First-principles data

tungstenite (tungsten disulphide) [No. 194], neutral native S interstitial (S(i)), 24-atom supercell, W-rich conditions | optB88-vdW (remark: doubtful: it includes the strain energy of another functional's geometry) | formation enthalpy: 4.70 eV
3R-MoS2 [R3m], sheet, 1 layer | DFT-LDA | electron affinity (EA): 4.23 eV; vs measured: MoS2 (P63/mmc): electron affinity 4 eV
ZnPdTi2 [No. 99] | DFT (PBE) | B_0: 132 GPa
CoSrO2 [No. 152] | DFT (PBE) | magnetic moment: 0.75 Bohr magnetons per atom
IrRuO4 [No. 65], Cl-for-O substitution (Cl(O)) (next to 2 Ir and 1 Ru), doped at 1 in 16, biaxially strained by -1.5% in the (100) plane (tetragonal {110}) | DFT (PBEsol) | lattice parameter a: 6.232 angstrom | b-axis length: 6.616 angstrom | lattice parameter c: 3.087 angstrom | ⟨d_NN⟩ (dopant site, 3-fold coordination): 2.190 angstrom | change in average atomic volume: 3.739 %
HfGeSe3S, sheet | DFT (PBE) | density of states within about 0.4 eV of the Fermi energy: 0.242 states/eV per atom
palladium, (111)-oriented film, thickness ~9 Å, Ag replacing the outermost Pd atoms | DFT (PBEsol) | computed band gap: 0.00 eV
alpha-cristobalite silicon dioxide | HSE06@PBE | computed width of the largest electronic gap close to E_F: 7.572 eV | computed highest occupied to lowest unoccupied eigenvalue gap: 7.572 eV; vs measured: SiO2 (phase not stated): band gap 9.0 eV (indirect)
Al5Co4NbTi2 [No. 6] | optB88-vdW (remark: doubtful: it includes the strain energy of another functional's geometry) | E_mix (ref. Ti3Co4Al5 and Nb3Co4Al5, both Pm): 4.028 meV atom⁻¹
HfPbS3 [No. 62], (010) surface plane, 7.6 Å thick film | HSE06 hybrid DFT | ionization potential: 6.84 eV
CuCdMg4O6 [No. 10], N-for-O substitution (N(O)) (site 1 of 4), dopant: N, 8.33% | DFT-LDA (remark: doubtful) | net spin magnetisation per cell: 3 μ_B
gallium niobate [No. 119], (100) surface plane, 7.6 Å thick film | DFT (PBEsol) | surface energy per unit area: 0.62 J/m²
ZnMgCs2F6 [No. 225], Sb-for-Zn substitution (Sb(Zn)), 1/4 substitution | DFT-LDA | net spin magnetisation per cell: 1 μ_B | largest local magnetic moment (spin contribution): 0.581 μ_B
Zr4C3N [No. 221], neutral Zr monovacancy (V(Zr)) (next to 6 C), 32-atom cell, chemical potentials of the pure elements | MACE-MPA-0 (machine-learned potential) | formation enthalpy: 7.78 eV
AlSc2N3 [No. 36] | TPSS | computed minimum direct band gap: 0.832 eV
ScMg3 [No. 221], (111) surface plane, 10.3 Å thick film | revPBE (remark: doubtful: it includes the strain energy of another functional's geometry) | surface energy per unit area: 0.81 J/m²
InSc2YN4 [No. 119], (100) surface plane, 4.6 Å thick film | r2SCAN meta-GGA | computed minimum direct band gap: 1.291 eV
orthorhombic lead dichloride, (010) surface plane, 4.5 Å thick film | WC | electron affinity (EA): 4.05 eV
molybdenum, (110)-oriented film, thickness ~9 Å, Ag replacing the outermost Mo atoms | DFT-LDA | electron work function: 4.94 eV
AlB2P2As [No. 156] | SevenNet-l3i5 (machine-learned potential) (remark: doubtful: it relaxed to a cell whose proportions differ from the given one's by over 8%) | min. optical phonon freq. at Γ (imag. as negative): 78.72 cm^-1
NiCoSi2 [No. 25], (110) surface plane, 4.4 Å thick film | DFT-LDA | computed band gap: 0.00 eV
ZnCdAsI [No. 160], (11-20) surface plane, 4.4 Å thick film | DFT (PBEsol) | electron affinity (EA): 3.29 eV
Ga3In2YN6 [No. 157] | DFT (PBEsol) | D_calc: 6.164 g/cm3 | mean NN distance: 2.000 angstrom | lattice parameter a: 5.861 angstrom | lattice parameter c: 5.539 angstrom | In–neighbour distance averaged over the 4 closest atoms: 2.114 angstrom | Y–neighbour distance averaged over the 4 closest atoms: 2.207 angstrom
ZrHf3O8 [No. 1] | AM05 | effective mass of electrons: 1.89 mₑ